With r²SCAN+rVV10, we obtain for an m-ZrO₂ (110) slab in vacuum (P21/c, 8 cation layers) (biaxial strain ε = +3%, bare surfaces) (remark: not checked against measurements) a surface energy σ (mean of both faces, relative to the equally strained crystal) of 1.6 J/m², an E − E_bulk(monoclinic P21/c, unstrained) of 573.5 meV per cation, an energy of the bulk counterpart under the same strain above the strain-free bulk P21/c phase of 61.8 meV per cation and an absolute vacuum-level difference between the two surfaces of 0.00 eV.
Calculations on the gas-phase reaction TaF4(NEtMe) → TaF3(NEtMe) + F with a collision-limit estimate on PBE0-D3(BJ) (remark: not checked against measurements) yield an upper bound on log10(k∞/s⁻¹) at 200 °C of -45.8, an upper bound on log10(k∞/s⁻¹) at 300 °C of -34.8 and an upper bound on log10(k∞/s⁻¹) at 400 °C of -27.1.
Calculations on Ni(CO)4 adsorbed on Al/Ni-terminated NiAl(110) precovered with 5.3 CH3 per nm² (0.94 nm² cell) with r²SCAN+rVV10//rev-vdW-DF2 (remark: the same calculation in rev-vdW-DF2 missed its lab check on clean surfaces; the layer rearranges into a lower form than its reference) yield an adsorption energy, with more negative values meaning stronger binding of -0.51 eV.
With rev-vdW-DF2//r²SCAN+rVV10, we obtain for a restructured β-Ga₂O₃(010) surface, fluorinated with terminal and bridge-bonded F, onto which 5.8 HF per nm² have been adsorbed (1.37 nm² surface cell) (remark: a rebuilt layer, which a real surface needn't reach) a shift of the vacuum level from the unmodified surface, relative to the potential deep in the slab of -1.76 eV.